Computed values

| Formula | Symmetry | Case | Functional | Remark | Result |
|---|---|---|---|---|---|
| GaN | - | interstitial Fe (Fe(i)), charge-state-specific ground-state geometry | HSE06 | not checked against measurements | relaxation volume at charge +3, Fermi level at the top of the valence band 15.1 Å³; Ω_rel for q = +3 with EF at the conduction-band minimum 33.4 Å³; dE_f/dε_∥ ((001) biaxial strain, tension positive, charge state +3, EF = E_VBM) -366 meV/%; dE_f/dε (uniaxial stress ∥ [100], tensile ε > 0, q = +3, EF = E_VBM) -124 meV/% |
| CoSi2 | Fm-3m, #225 | isolated 1.23 nm thick (111) slab, 12 atomic layers, Si termination top and bottom, bulk-truncated d12(Si–Co) = 0.77 Å, ordered N adatoms (8.2 nm⁻²) on the top face only, 300 K, I ∥ [1-21] | RPBE on rescaled r²SCAN geometries | not checked against measurements | ballistic-limit G/W 11.2 G₀/nm; conductance per unit cross-section in the ballistic limit 0.697 ×10¹⁵ S/m²; ballistic conductance per area normalized to the bulk value 0.874; (σ/τ)/(σ/τ)_bulk at equal constant τ 0.576; G_bal/G_bal,clean along the same crystal direction 0.839 |
| isolated neutral K–Ir diatomic system | - | spin treatment: unrestricted, state: lowest found | scalar-relativistic r²SCAN | - | total spin squared ⟨S²⟩ at an interatomic distance of 0.7 Å 0.00; total spin squared ⟨S²⟩ at an interatomic distance of 0.8 Å 0.00; total spin squared ⟨S²⟩ at an interatomic distance of 0.9 Å 0.00; total spin squared ⟨S²⟩ at an interatomic distance of 1 Å 0.00; total spin squared ⟨S²⟩ at an interatomic distance of 1.1 Å 0.00; total spin squared ⟨S²⟩ at an interatomic distance of 1.2 Å 0.00 |
| Sr-site-substituted SrTiO3 in the perovskite structure (1 Ba per 4 f.u.) | - | (001) film clamped to the lattice of SrVO3, space group Cmm2, pseudocubic axes a ≤ b, single domain at 0 K and fixed strain | r²SCAN+rVV10 with PBEsol's Born charges and ε∞ | this method missed its lab check; for one orientation of the dopants; the cell is polar, so this may be a frozen ferroelectric's response; omits the quantum motion that keeps real SrTiO3 non-polar | effective dielectric constant perpendicular to the film plane over a ±1 MV/cm field range 38.4; out-of-plane induced polarization at 1 MV/cm (stiffer sense) 3.29 μC/cm²; energy stored per unit volume at a through-thickness field of 1 MV/cm of the stiffer polarity 1.65 J/cm³ |
| dmbd adsorbed on Ru(10-15) | - | dmbd: 2,3-dimethylbutadiene | RPBE//rev-vdW-DF2 | the same calculation in rev-vdW-DF2 missed its lab check on binding energies | ΔG_ads (harmonic approximation, 200 °C, 10 Pa) -0.32 eV; ΔG_ads (harmonic approximation, 300 °C, 10 Pa) -0.04 eV; ΔG_ads (harmonic approximation, 400 °C, 10 Pa) 0.23 eV |
| gas-phase reaction Ti(NEt2)4 + H2O → Ti(NEt2)3(OH) + HNEt2 | - | - | ωB97M-V//PBE0-D3(BJ) | not checked against measurements; the barrier from the reactants' complex may be much higher | apparent enthalpy barrier of the single step at 298 K, relative to infinitely separated reactants 1.3 kJ mol⁻¹; activation Gibbs energy ΔG‡ at 298 K and 1 bar for a single step, with separated reactants as the zero of energy 59 kJ mol⁻¹; activation Gibbs energy ΔG‡ at 500 K and 1 bar for a single step, with separated reactants as the zero of energy 95 kJ mol⁻¹; activation Gibbs energy ΔG‡ at 700 K and 1 bar for a single step, with separated reactants as the zero of energy 130 kJ mol⁻¹ |
| Mo(PF2)2(PF3)2 adsorbed on Mo(110) | - | - | optB88-vdW//rev-vdW-DF2 | the same calculation in rev-vdW-DF2 missed its lab check; some starts fell apart, so it may be short-lived | formation energy relative to Mo(s), HF(g), PH3(g) and H2(g) -10.40 eV |
| a-In–Ga–Zn–O with cation ratio In:Ga:Zn = 1:4:1 | - | O atom (of those within 4 Å) whose 1s level changes most at an O vacancy holding one H (charge +1) | LAK on r²SCAN geometries | such values missed their lab check; a learned potential made the glass; some sites include a lasting rearrangement of the glass | mean magnitude of the ¹⁷O quadrupolar coupling constant C_Q over 6 sites 4.57 MHz; smallest absolute ¹⁷O quadrupole coupling constant C_Q among 6 sites 3.54 MHz; upper end of the range of ¹⁷O C_Q magnitudes across 6 sites 5.75 MHz; 1σ width of the distribution of oxygen-17 quadrupolar coupling (C_Q) magnitudes over 6 sites 0.79 MHz |